Computed values

Calculations on 3R-NbS2 [R3m] with LDA (VWN) yield a density of states within about 0.2 eV of the Fermi energy of 0.941 states/eV per atom and an average electron speed at the Fermi level of 2.285 10⁵ m/s.
Calculations on BaSrSe2O8 [P-3m1] with r²SCAN+D3(BJ)-ATM yield an average high-frequency dielectric constant of 2.524, a directionally averaged long-wavelength refractive index of 1.589 and a ne − no of -0.029.
Calculations on tetragonal VGeO4 [I-4] (-2% uniaxial strain parallel to [001]) with LDA yield a calculated band gap of 0.00 eV.
Calculations on rhombohedral GaNaO2 [R-3m] with MACE-MPA-0 (machine-learned potential) yield a heat of formation of -1.67 eV atom⁻¹.
With r²SCAN, we obtain for trigonal Ru3Nb2HfN6 [P312] a density of states within about 0.4 eV of the Fermi energy of 0.458 states/eV per atom.
Calculations on hexagonal Hf4AsC2S [P-6m2] (in the Hf4AuC2S lattice) with WC yield a calculated band gap of 0.00 eV.
With HSE06+D3(BJ), we obtain for In2Si2TeS5 [Cm] a calculated band gap of 1.91 eV.
With PBEsol, we obtain for cubic MoYRa2O6 [Fm-3m] ((001) plane strained biaxially by +1.5%, remaining dimensions unchanged) a lowest zone-center optical phonon frequency (negative if imaginary) of 78.52 cm-1.
Calculations on monoclinic GaSc5N6 [Cm] with PBEsol yield a heat of formation of -1.48 eV atom⁻¹.
Calculations on rhombohedral Al3YO6 [R-3] with TASK yield an electron effective mass of 1.77 m0.
With PBEsol, we obtain for tetragonal ordered Ge0.75Si0.25 [P-4m2] (at a pressure of 2 GPa) a calculated direct gap Eg,dir of 0.542 eV.
With PET-OMAD-S (machine-learned potential), we obtain for tetragonal Al3Rh2Ru [P4/mmm] (remark: without LO-TO splitting) a highest optical phonon frequency at Γ of 378 cm-1.